DFT results

* Al(C2H5)3 adsorbed on Al-terminated θ-CuAl2(001) precovered with 1.1 hfac per nm², 1.83 nm² cell, hfac: hexafluoroacetylacetonate: optB88-vdW//rev-vdW-DF2 (remark: the same calculation in rev-vdW-DF2 missed its lab check on clean surfaces; the surface itself rearranges; the clean surface's cell may differ in width) adsorption energy relative to that on the clean surface (positive = destabilized) -0.34 eV
* TaF4 adsorbed on Si-terminated TaSi2(10-12) with 15.7 × 10¹⁴ atoms/cm² of predeposited Si, periodic surface cell of 1.53 square nanometres: RPBE//rev-vdW-DF2 (remark: the same calculation in rev-vdW-DF2 missed its lab check on clean surfaces; the surface itself rearranges; the layer rearranges into a lower form than its reference; the layer is metastable; the clean surface was searched harder than the layer) adsorption energy relative to that on the clean surface (positive = destabilized) 0.31 eV
* Si3H8 adsorbed on Si-terminated CoSi2(111) precovered with 3.4 acac per nm², 1.49 nm² cell, acac: acetylacetonate: rev-vdW-DF2 (remark: this method missed its lab check on clean surfaces; the layer has a lower arrangement that the search missed; the clean surface's cell may differ in width) adsorption energy relative to that on the clean surface (positive = destabilized) 0.17 eV
* CH3OH on Cp-precovered Ir(111) (1.9 Cp/nm²), periodic surface cell of 1.61 square nanometres: RPBE//rev-vdW-DF2 (remark: the same calculation in rev-vdW-DF2 missed its lab check on clean surfaces; the layer has a lower arrangement that the search missed; the clean surface's cell may differ in width; it binds differently on the clean surface) adsorption energy relative to that on the clean surface (positive = destabilized) 0.02 eV
* SiH adsorbed on Si-terminated Mo3Si(110) precovered with 5.9 O per nm², 1.35 nm² cell: r²SCAN+rVV10//rev-vdW-DF2 (remark: the same calculation in rev-vdW-DF2 missed its lab check on clean surfaces; an adsorbed state may be short-lived) adsorption energy relative to that on the clean surface (positive = destabilized) 0.06 eV
* SiH3CH3 adsorbed on the Mo-precovered (19.4 nm⁻²), Si-terminated (112) surface of tetragonal MoSi2, periodic surface cell of 1.24 square nanometres: optB88-vdW//rev-vdW-DF2 (remark: the same calculation in rev-vdW-DF2 missed its lab check on clean surfaces; an adsorbed state may be short-lived; it may split as it lands; it binds differently on the clean surface) adsorption energy relative to that on the clean surface (positive = destabilized) -1.70 eV
* SiHCl3 adsorbed on Si-terminated MnP-type RhSi(011) (axes b < a < c) precovered with 3.8 CH2CHCH2 per nm², periodic surface cell of 1.58 square nanometres: RPBE//rev-vdW-DF2 (remark: the same calculation in rev-vdW-DF2 missed its lab check on clean surfaces; the layer has a lower arrangement that the search missed; it binds differently on the clean surface) adsorption energy relative to that on the clean surface (positive = destabilized) -0.25 eV
* SiH3SiHSiH3* on NbSi2(10-12) (Si-terminated) with 9.1 Cl per nm² pre-adsorbed, periodic surface cell of 1.53 square nanometres: rev-vdW-DF2 (remark: this method missed its lab check on clean surfaces; the surface itself rearranges; the layer rearranges into a higher form than its reference, and a lower one may exist; an adsorbed state may be short-lived; the layer has a lower arrangement that the search missed; the search may have missed a lower arrangement of the layer; may include a further rebuilding of the surface) adsorption energy relative to that on the clean surface (positive = destabilized) 1.67 eV
* MoCl4 adsorbed on Mo(321) precovered with 5.4 Al per nm², 1.11 nm² cell: optB88-vdW//rev-vdW-DF2 (remark: the same calculation in rev-vdW-DF2 missed its lab check on clean surfaces; it may split as it lands; an adsorbed state may be short-lived) adsorption energy relative to that on the clean surface (positive = destabilized) 1.35 eV
* Ni(acac)2 adsorbed on Al/Ni-terminated NiAl(110) precovered with 4.9 C2H5 per nm², 1.64 nm² cell, acac: acetylacetonate: rev-vdW-DF2 (remark: this method missed its lab check on clean surfaces; it binds differently on the clean surface) adsorption energy relative to that on the clean surface (positive = destabilized) 1.02 eV
* TiCl4 adsorbed on Al-terminated γ-TiAl(110) precovered with 6.6 C2H5 per nm², periodic surface cell of 1.37 square nanometres: optB88-vdW//rev-vdW-DF2 (remark: the same calculation in rev-vdW-DF2 missed its lab check on clean surfaces; the surface itself rearranges; the program warned about an electronic state; an adsorbed state may be short-lived; may include a further rebuilding of the surface; it binds differently on the clean surface) adsorption energy relative to that on the clean surface (positive = destabilized) 1.75 eV
* adsorbed RuCl2(CO)3 on Ru(0001) with preadsorbed Zn at 15.7 atoms/nm², periodic surface cell of 1.59 square nanometres: optB88-vdW//rev-vdW-DF2 (remark: the same calculation in rev-vdW-DF2 missed its lab check on clean surfaces; it may split as it lands; an adsorbed state may be short-lived; the clean surface's cell may differ in width) adsorption energy relative to that on the clean surface (positive = destabilized) 2.41 eV
* Rh(hfac)(CO)2 adsorbed on Rh(211) precovered with 1.1 hfac per nm², 1.78 nm² cell, hfac: hexafluoroacetylacetonate: r²SCAN+rVV10//rev-vdW-DF2 (remark: the same calculation in rev-vdW-DF2 missed its lab check on clean surfaces; the slab's lower magnetic state isn't used; it binds differently on the clean surface) adsorption energy relative to that on the clean surface (positive = destabilized) 0.33 eV
* ScCl3* on Al/Sc-terminated Al3Sc(111) precovered with 5.2 C2H5/nm², periodic surface cell of 1.16 square nanometres: RPBE//rev-vdW-DF2 (remark: the same calculation in rev-vdW-DF2 missed its lab check on clean surfaces; it binds differently on the clean surface) adsorption energy relative to that on the clean surface (positive = destabilized) 1.67 eV
* atomic I adsorbed on Ni/Si-terminated NiSi(111) precovered with 1.3 iPr-amd per nm², 1.54 nm² cell, iPr-amd: N,N'-diisopropylacetamidinate: r²SCAN+rVV10//rev-vdW-DF2 (remark: the same calculation in rev-vdW-DF2 missed its lab check on clean surfaces; the layer rearranges into a higher form than its reference, and a lower one may exist; the clean surface's cell may differ in width) adsorption energy relative to that on the clean surface (positive = destabilized) 0.17 eV
* SiHI2 adsorbed on Ni-terminated δ-Ni2Si(100) (axes b < a < c) precovered with 13.4 Si per nm², 1.05 nm² cell: rev-vdW-DF2 (remark: this method missed its lab check on clean surfaces; the surface itself rearranges; an adsorbed state may be short-lived) adsorption energy relative to that on the clean surface (positive = destabilized) 1.25 eV
* HCl adsorbate on RuSi(110) in the CsCl structure, terminated by both Ru and Si, carrying 6.2 preadsorbed P per nm², periodic surface cell of 0.97 square nanometres: rev-vdW-DF2 (remark: this method missed its lab check on clean surfaces; it binds differently on the clean surface) adsorption energy relative to that on the clean surface (positive = destabilized) -0.02 eV
* TiBr/Al3Ti(110) (Al termination, Al(CH3) precoverage 5.7 nm⁻²), periodic surface cell of 1.4 square nanometres: r²SCAN+rVV10//rev-vdW-DF2 (remark: the same calculation in rev-vdW-DF2 missed its lab check on clean surfaces; the layer rearranges into a lower form than its reference; the program warned about an electronic state; the search may have missed a lower arrangement of the layer) adsorption energy relative to that on the clean surface (positive = destabilized) -0.43 eV
* Ru(acac)2 adsorbed on Al-terminated RuAl(100) precovered with 13.6 O per nm², 1.61 nm² cell, acac: acetylacetonate: rev-vdW-DF2 (remark: this method missed its lab check on clean surfaces; the surface itself rearranges; the layer rearranges into a lower form than its reference; an adsorbed state may be short-lived; the layer has a lower arrangement that the search missed; the search may have missed a lower arrangement of the layer; may include a further rebuilding of the surface; the clean surface was searched harder than the layer) adsorption energy relative to that on the clean surface (positive = destabilized) 3.76 eV
* adsorbed SiH3SiHSiH3 on the mixed Co/Si-terminated (100) surface of CoSi with an ethylcyclopentadienyl (EtCp) precoverage of 1.9 per nm², periodic surface cell of 1.56 square nanometres: optB88-vdW//rev-vdW-DF2 (remark: the same calculation in rev-vdW-DF2 missed its lab check on clean surfaces; the clean surface's cell may differ in width) adsorption energy relative to that on the clean surface (positive = destabilized) 0.52 eV
* AlH(CH3)2 adsorbed on Al/Ir-terminated IrAl(110) precovered with 2.9 CH2CHCH2 per nm², 1.02 nm² cell: r²SCAN+rVV10//rev-vdW-DF2 (remark: the same calculation in rev-vdW-DF2 missed its lab check on clean surfaces; a bond is so stretched that an adsorbate may be little more than its pieces; it may split as it lands) adsorption energy relative to that on the clean surface (positive = destabilized) -0.08 eV